First-principles data

Compound & Symmetry & Theory & Result \\
\hline
dichromium carbide & Pnnm, no. 58 & r²SCAN & interband contribution to ε_2 at 3 eV 19; interband contribution to ε_2 at 5 eV 10 \\
Pd2PtSb4 & C2/m & r²SCAN & interband contribution to ε_2 at 0.5 eV 86; interband contribution to ε_2 at 0.75 eV 53; interband contribution to ε_2 at 1 eV 46; interband contribution to ε_2 at 1.25 eV 35; interband contribution to ε_2 at 1.5 eV 29; interband contribution to ε_2 at 2 eV 24 \\